Calculated properties

GaIr2MgBa2 [Ibam] by DFT-r2SCAN (remark: metallic, and in good metals electrons carry most of the heat) → Pugh ratio (K/G) 2.10, longitudinal acoustic velocity 2.73 km s⁻¹, transverse acoustic velocity 1.47 km s⁻¹, mean sound velocity vm 1.64 km s⁻¹, Debye temp. 167 K, minimum lattice thermal conductivity κ_min 0.37 W/mK
OsRuEuP2 [I-4m2] by DFT-r2SCAN → plasma frequency 3.62 eV, vF,rms 4.48 ×10⁵ m/s, resistivity–mean free path product (ρλ) 17.9 ×10⁻¹⁶ Ω m², minimum unscreened plasma frequency 3.53 eV, plasma frequency along the direction where it is highest 3.80 eV, ρλ product along the best axis 16.0 ×10⁻¹⁶ Ω m²
Ba3Ca7 [C2/m] by DFT-r2SCAN → enthalpy of formation 0.03 eV per atom
MnBiRbCl6 [P-31c] by r2SCAN+U+rVV10 → Vzz at the Cl nucleus -7.46 ×10²¹ V/m², EFG asymmetry parameter η at the Cl site 0.92, Cl NQCC (absolute value) 14.7 MHz, highest Cl NQR frequency 8.34 MHz
PdMnTi2Sb2 [R3m] by DFT-r2SCAN → mean Bader charge on titanium atoms 1.28 e, mean Bader charge on manganese atoms -0.31 e, mean Bader charge on palladium atoms -1.15 e, mean Bader charge on antimony atoms -0.56 e
HfMgN2 [R-3m] by DFT-r2SCAN → Vzz at the Mg nucleus -0.03 ×10²¹ V/m², EFG asymmetry parameter η at the Mg site 0.00, Mg NQCC (absolute value) 0.145 MHz, highest Mg NQR frequency 0.044 MHz, Vzz at the Hf nucleus 5.20 ×10²¹ V/m², EFG asymmetry parameter η at the Hf site 0.00
HfY2N3 [I4/mmm] by DFT-r2SCAN → interband contribution to ε2 at 0.5 eV 0.69, interband contribution to ε2 at 0.75 eV 0.53, interband contribution to ε2 at 1 eV 0.92, interband contribution to ε2 at 1.25 eV 1.0, interband contribution to ε2 at 1.5 eV 0.79, interband contribution to ε2 at 2 eV 0.30
TaSeS2 [Pnma] by DFT-r2SCAN → L* value 65, CIELAB a* (+ red, − green) 3, CIELAB yellow-blue coordinate b* 1, CIELAB chroma C* 3
VPdAu [C2/c] by DFT-r2SCAN → N(EF) with SOC 0.55 per eV per atom
CoMn3Ta4 [Pmmm] by DFT-r2SCAN → total magnetic moment per atom 0.22 μ_B/atom
MoRb2S3 [P-1] by r2SCAN+rVV10 → computed smallest direct band-gap energy Eg,dir 0.66 eV
YNi5Ge2 [Immm] by DFT-r2SCAN → interband contribution to ε2 at 0.5 eV 80, interband contribution to ε2 at 0.75 eV 57, interband contribution to ε2 at 1 eV 46, interband contribution to ε2 at 1.25 eV 38, interband contribution to ε2 at 1.5 eV 30, interband contribution to ε2 at 2 eV 15
Ga8Co3Y3 [Immm] by DFT-r2SCAN → average atomic basin volume of yttrium from Bader analysis 15.4 Å³, average atomic basin volume of cobalt from Bader analysis 14.6 Å³, average atomic basin volume of gallium from Bader analysis 18.6 Å³
YCaAsS [R3m] by DFT-r2SCAN → volume 24.3 A^3/atom
C28H24O4 [P-1] by r2SCAN+rVV10 → CBM effective mass 6.70 m0
NiLa3Ca [C2/m] by DFT-r2SCAN → magnetization 0.011 T, DOS spin polarization at EF -4 %
Sc3NiPd [P21/m] by DFT-r2SCAN → L* value 75, CIELAB a* (+ red, − green) 2, CIELAB yellow-blue coordinate b* 9, CIELAB chroma C* 9
FrCaP [P4/nmm] by r2SCAN+rVV10 shifted to the HSE06 gap → n(0) 2.43, high-frequency dielectric constant 5.90, refractive index at 589 nm 2.76, long-wavelength Δn 0.039, Δn at 589 nm 0.076, optical absorption edge at 1 μm⁻¹ (direct transitions only) 2.43 eV
Mg3PdIn3 [P63/mmc] by DFT-r2SCAN → L* value 90, CIELAB a* (+ red, − green) 0.00, CIELAB yellow-blue coordinate b* -2, CIELAB chroma C* 2
AlAuSrBa [R3m] by r2SCAN+rVV10 → maximum ρλ over the transport axes 47.8 ×10⁻¹⁶ Ω m², transport spin polarisation -13 %
InCo2Ti2 [Cmmm] by DFT-r2SCAN → Ti 3d PDOS at EF (states/eV/Ti atom) 0.66, Co 3d PDOS at EF (states/eV/Co atom) 0.41, In 5s PDOS at EF (states/eV/In atom) 0.027, In 5p PDOS at EF (states/eV/In atom) 0.33
FeMo3S4 [P-1] by DFT-r2SCAN → CBM effective mass 5.10 m0
VSe4 [C2/c] by r2SCAN+rVV10 → total magnetic moment per atom 0.00 μ_B/atom
Ce2Br5Cl [Pm] by r2SCAN+U → computed E_gap 1.93 eV
SnRuCoMn [F-43m] by DFT-r2SCAN → plasma frequency 3.76 eV, vF,rms 5.04 ×10⁵ m/s, resistivity–mean free path product (ρλ) 17.6 ×10⁻¹⁶ Ω m²
CdK2Sb2 [C2/m] by r2SCAN+rVV10 → real part ε1 of the complex permittivity for 633 nm light 11, ε2 at 633 nm 7.1
CaMnNiAs2 [I-4m2] by DFT-r2SCAN → Ca 3d PDOS at EF (states/eV/Ca atom) 0.22, Mn 3d PDOS at EF (states/eV/Mn atom) 0.48, Ni 3d PDOS at EF (states/eV/Ni atom) 0.92, As 4s PDOS at EF (states/eV/As atom) 0.030, As 4p PDOS at EF (states/eV/As atom) 0.41
NbTaB [Cmcm] by DFT-r2SCAN → N(EF) with SOC 0.51 per eV per atom, cohesive energy Ec including the spin-orbit interaction 7.26 eV per atom
MoZnN2 [P6_3mc] by DFT-HSE06 → computed E_gap 0.55 eV
dicobalt boride [Pnma] by DFT-r2SCAN → plasma frequency 3.93 eV, vF,rms 2.46 ×10⁵ m/s, resistivity–mean free path product (ρλ) 9.81 ×10⁻¹⁶ Ω m², minimum unscreened plasma frequency 3.33 eV, plasma frequency along the direction where it is highest 4.36 eV, ρλ product along the best axis 7.98 ×10⁻¹⁶ Ω m²
Al4In2La3 [C2/m] by DFT-r2SCAN → reflectance at a wavelength of 450 nm 47 %, reflectance at a wavelength of 550 nm 45 %, reflectance at a wavelength of 633 nm 47 %, reflectance at a wavelength of 650 nm 47 %
SnGa4Cu3La2 [P-4m2] by DFT-r2SCAN → mean Bader charge on lanthanum atoms 1.48 e, mean Bader charge on copper atoms -0.51 e, mean Bader charge on gallium atoms -0.29 e, mean Bader charge on tin atoms -0.27 e